Computed values

compound & space group & case & method & remark & result \\
\hline
BaCu$_6$SeTe$_6$ & P2, no. 3 & $\mathrm{Bi_{Te}}$ defect (site 2 of 4), 1 in every 12 substituted & optB88-vdW & doubtful: it includes the strain energy of another functional's geometry & ΔE$_{sub}$ 0.9 eV \\
CrPd$_6$V & P4/mmm, no. 123 & neutral $\mathrm{C_{i}}$ defect, 32-site supercell & HSE06 & - & D(E) averaged from about 0.4 eV below to about 0.4 eV above E$_F$ 0.526 states/eV per atom; spin polarization near the Fermi level 21.91 %; net magnetic moment of the simulation cell (spin only) 20.83 μ_B; largest atomic spin magnetic moment 3.564 μ_B \\
(100) Cu$_5$Rh surface & Cmmm, no. 65 & film thickness 5.5 Å & r2SCAN & - & γ$_{surf}$ 1.9 J/m² \\
In$_2$PdPt & P4/mmm, no. 123 & - & RPA@r2SCAN & - & energy relative to the composition-weighted average of PdIn and PtIn in their Pm$\bar{3}$m forms -0.437 meV/atom \\
AgCu & Cmmm & (001) surface, 4.1 Å film & PET-MAD-S 1.6 (machine-learned potential) & - & γ$_{surf}$ 1.4 J/m² \\
(100) CrNa$_2$O$_4$ surface & I$\bar{4}$2m, no. 121 & film thickness 5.5 Å & PBEsol & - & calculated E$_g$ (direct) 3.054 eV \\
BaMnS2O8 & R-3 & neutral Mn interstitial, 36-atom cell, from the pure elements & HSE06 & doubtful: two programs disagree under PBEsol & E$_{form}$ 2.8 eV \\
Ti6Bi2As & P31m & neutral Bi vacancy, 27-atom cell, from the pure elements & WC & doubtful: it includes the strain energy of another functional's geometry & E$_{form}$ 3.1 eV \\
AsFrSe$_3$ & P2$_1$, no. 4 & neutral $\mathrm{Se_{As}}$ defect, 30-site supercell & r2SCAN & - & net magnetic moment of the simulation cell (spin only) 0.998 μ_B; largest atomic spin magnetic moment 0.212 μ_B \\
Al$_2$C$_2$TaTi$_3$ & P3m1, no. 156 & $\mathrm{Nb_{Ti}}$ defect (site 2 of 3), 1 in every 12 substituted & PBEsol & - & ΔE$_{sub}$ 0.2 eV \\
Hf3TiSe4Te4 & P3m1 & - & r2SCAN+D3(BJ) & - & a 3.806 Å; lattice parameter c 25.88 Å \\
(010) BRh$_2$ surface & Pnma, no. 62 & film thickness 5.7 Å & HSE06 & doubtful: it includes the strain energy of another functional's geometry & γ$_{surf}$ 2.0 J/m² \\
(001) Co$_6$NiTi$_5$ surface & Immm, no. 71 & film thickness 11.8 Å & r2SCAN & - & D(E) averaged from about 0.2 eV below to about 0.2 eV above E$_F$ 0.833 states/eV per atom \\
HfTiSi4 & Pmma & (110) surface, 7.6 Å film & N12 & - & D(E) averaged from about 0.2 eV below to about 0.2 eV above E$_F$ 0.416 states/eV per atom \\
CaSc$_4$Se$_5$ & C2/m, no. 12 & $\mathrm{Hf_{Sc}}$ defect (site 1 of 2), 1 in every 12 substituted & PBEsol & - & D(E) averaged from about 0.4 eV below to about 0.4 eV above E$_F$ 0.480 states/eV per atom \\
CrFe$_2$Pt$_9$ & P4/mmm, no. 123 & - & PBEsol & not the ground state & D(E) averaged from about 0.4 eV below to about 0.4 eV above E$_F$ 1.137 states/eV per atom; spin polarization near the Fermi level -7.64 %; largest atomic spin magnetic moment 3.318 μ_B \\